DFT results

| formula | case | functional | remark | energy of formation for charge state -1 [eV] |
|---|---|---|---|---|
| fluorine interstitial (F_i) in a-In-Ga-Zn-O with In:Ga:Zn = 2:1:3 | site of a twofold-coordinated fluoride anion at charge -1, F–Zn distances of 2.00 and 2.23 Å, Fermi energy at the conduction band edge, with respect to ½F2 | HSE | a learned potential made the glass; not checked against measurements; one site in one model | -2.93 |